First-principles data

DD-PBE0 on HSE06 geometries gives In on Ga's site next to Mn on Ga's site in wurtzite GaN in P63mc (charge 0, spin 2, about Cs symmetry, nucleus: Ga with 4 N at 1.94 to 1.96 Å, 3.13 Å from the atom with the most spin, mean of 2 alike) a ⁶⁹Ga nuclear quadrupole coupling eQV_zz/h of 5.11 MHz and a Voronoi spin population of the atom of 0.004 electrons.
r2SCAN meta-GGA predicts that Co substituting for Cu at the coincidence interface of Al-terminated θ-CuAl2(001) with O-terminated α-quartz SiO2(0001) (substituting for Cu 2.1 Å from the interface plane, one solute atom per 1.08 nm², matched at 3:5 surface cells, rotated by 15°, SiO2 strained by 3.5% and -0.4%) (remark: not checked against measurements; an idealized interface, with no sites tried inside the SiO2; the partner has distorted) has a segregation energy relative to a substitutional site in bulk CuAl2 (negative = favorable segregation) of 0.05 eV.